Calculated properties

Si-Si bond cleavage in Si(SiH3)F2-SiH3 (a cluster model of silicon) by HF2⁻ in aqueous solution, plus 6 explicit H2O, etchant conc. 1 M, proceeding associatively | ωB97M-V/C-PCM//B3LYP-D4 (remark: this method missed its lab check) | Gibbs energy of the reactant complex relative to the separated reactants (25 °C) 21.7 kJ/mol | Gibbs energy of the first transition state relative to the separated reactants (Si-F forms, 25 °C) 43.9 kJ/mol | Gibbs energy of the first intermediate relative to the separated reactants (adduct, 25 °C) 1.6 kJ/mol | Gibbs energy of the second transition state relative to the separated reactants (Si-F forms and H transfer, 25 °C) 39.3 kJ/mol | Gibbs energy of the second intermediate relative to the separated reactants (adduct, 25 °C) 16.3 kJ/mol | Gibbs energy of the third intermediate relative to the separated reactants (with the bond broken and a new group on the center, 25 °C) 33.3 kJ/mol
aqueous cleavage of the Si-O bond of Si(CH3)2-O in the ring Si(CH3)2O(SiH2O)3 (a cluster model of a low-k organosilicate) by HF with H3O⁺, 3 extra explicit H2O, [preassociated etchant] = 1 M, direct route, no adduct | LC-ωPBE-D3(BJ)/SMD//B3LYP-D4 (remark: this method missed its lab check) | Gibbs energy of the reactant complex relative to the separated reactants (25 °C) 30.1 kJ/mol | Gibbs energy of the transition state relative to the separated reactants (Si-F forms, Si-O breaks and 3 H transfers, 25 °C) 90.0 kJ/mol | Gibbs energy of the product complex relative to the separated reactants (25 °C) 19.3 kJ/mol
Si(GeH3)(OH)F-GeH3 + HO2⁻ reaction in aqueous solution (Si–Ge bond oxidation, SiGe cluster model), with 3 extra water molecules treated explicitly, 1 mol L⁻¹ etchant, oxidation via a multistep mechanism | r²SCAN-D4/SMD//B3LYP-D4 (remark: this method missed its lab check) | Gibbs energy of the reactant complex relative to the separated reactants (25 °C) -28.7 kJ/mol | Gibbs energy of the first transition state relative to the separated reactants (Si-O forms and 2 H transfers, 25 °C) 11.9 kJ/mol | Gibbs energy of the first intermediate relative to the separated reactants (adduct, 25 °C) -24.8 kJ/mol | Gibbs energy of the second transition state relative to the separated reactants (Si-Ge breaks, 25 °C) -13.0 kJ/mol | Gibbs energy of the second intermediate relative to the separated reactants (with the bond broken and a new group on the center, 25 °C) -38.1 kJ/mol | Gibbs energy of the third transition state relative to the separated reactants (Ge-O forms, O-O breaks and H transfer, 25 °C) -21.5 kJ/mol
the aqueous oxidation of the Ge-Ge bond of GeH(GeH3)2-GeH3 (a cluster model of germanium) by peracetic acid with HF, 3 further explicit waters, etchant at 1 mol/L, its parts already together, one-step oxidation | ωB97M-V/SMD//B3LYP-D4 (remark: this method missed its lab check) | Gibbs energy of the reactant complex relative to the separated reactants (25 °C) 15.7 kJ/mol | Gibbs energy of the product complex relative to the separated reactants (25 °C) -329.8 kJ/mol
aqueous-phase hydrolysis of the Sc-O linkage by H3O⁺ in the ScF2(H2O)-OSc(OH)2(H2O) cluster representing Sc2O3, reactants plus 3 explicit H2O, etchant conc. 1 M, hydrolysis route | r²SCAN-D4/SMD//B3LYP-D4 (remark: this method missed its lab check; includes the metal's uptake of water; the metal may hold too few waters; forms with a further bridge, which can be much lower, were left out) | Gibbs energy of the reactant complex relative to the separated reactants (25 °C) -122.9 kJ/mol | Gibbs energy of the transition state relative to the separated reactants (Sc-O breaks, 25 °C) -80.6 kJ/mol
the aqueous oxidation of the Si-H bond of Si(SiH3)3-H (a cluster model of silicon) by HO2⁻, 1 further explicit water, etchant at 1 mol/L, multistep oxidation | DLPNO-CCSD(T)/CBS//B3LYP-D4 plus ωB97M-V/SMD solvation (remark: this method missed its lab check; with so few waters the separated reactants lie too high, so the etchant seems too reactive) | Gibbs energy of the reactant complex relative to the separated reactants (25 °C) 32.9 kJ/mol | Gibbs energy of the intermediate relative to the separated reactants (adduct, 25 °C) 17.3 kJ/mol | Gibbs energy of the second transition state relative to the separated reactants (H-O forms, Si-H breaks and O-O breaks, 25 °C) 69.6 kJ/mol | Gibbs energy of the product complex relative to the separated reactants (25 °C) -419.6 kJ/mol
Zr-O bond scission of ZrF3-OSi(OH)3 by water in aqueous solution, as a cluster model of Zr silicate, hydrolysis in pure H₂O, 3 explicit waters in addition to the reactants | ωB97M-V/C-PCM//B3LYP-D4 (remark: this method missed its lab check; includes the metal's uptake of water; the metal may hold too few waters; forms with a further bridge, which can be much lower, were left out) | Gibbs energy of the reactant complex relative to the separated reactants (25 °C) -113.4 kJ/mol | Gibbs energy of the transition state relative to the separated reactants (Zr-O breaks, 25 °C) -48.7 kJ/mol | Gibbs energy of the product complex relative to the separated reactants (25 °C) -76.5 kJ/mol
cleavage of the Ge–Si bond by aqueous OH⁻ in the GeH2(SiH3)-SiH3 cluster model of SiGe, 6 more waters included explicitly, 1 mol dm⁻³ etchant, proceeds directly with no adduct | PBE0-D3(BJ)/SMD//B3LYP-D4 (remark: this method missed its lab check) | Gibbs energy of the reactant complex relative to the separated reactants (25 °C) 32.1 kJ/mol | Gibbs energy of the intermediate relative to the separated reactants (with the bond broken and a new group on the center, 25 °C) 106.2 kJ/mol | Gibbs energy of the second transition state relative to the separated reactants (H transfer, 25 °C) 116.2 kJ/mol | Gibbs energy of the product complex relative to the separated reactants (25 °C) 31.6 kJ/mol